Computed values

ordered AlP₀.₅As₀.₅ (space group Cm) by PBEsol → shortest interatomic distance involving Al 2.370 angstrom
TaAlO₄ (space group P2/c) by PBE → shortest interatomic distance involving Al 1.914 angstrom